{"compound": "Nb2C", "space_group": "P-3m1", "system": "O substituting for C, 1 in 9", "method": "BEEF-vdW", "substitution energy [eV]": -1.84}
{"compound": "BaNb₄O₆", "space_group": "P4/mmm", "system": "Ag_{Nb} center (5-fold site), 1 in 16", "method": "DFT-PBEsol", "substitution energy [eV]": 4.13}
{"compound": "BaO₆Ru₂Sr", "space_group": "I4̄2m", "system": "Bi_{Ru} center, 1 in 6", "method": "r2SCAN+D3(BJ)", "substitution energy [eV]": 0.54}
{"compound": "D019 AlTi₃", "system": "Nb_{Al} center, 1 in 6", "method": "DFT-PBEsol", "substitution energy [eV]": 1.88}
{"compound": "fluorite-type PtSn2", "space_group": "Fm-3m", "system": "Ta substituting for Sn, 1 in 16", "method": "r2SCAN+rVV10+SOC", "remark": "doubtful", "substitution energy [eV]": 0.26}
{"compound": "AgPdPt₂Sc₄", "space_group": "R3̄m", "system": "Zr_{Sc} center (8-fold site), 1 in 16", "method": "DFT-HSE06", "substitution energy [eV]": 0.68}
{"compound": "SrNbIr", "space_group": "P4/nmm", "system": "W substituting for Nb, 1 in 8", "method": "r2SCAN+SOC", "substitution energy [eV]": 0.92}
{"compound": "B₄Ti₃", "space_group": "C2/m", "system": "S_{B} center (9-fold site), 1 in 20", "method": "DFT-PBEsol", "substitution energy [eV]": 0.06}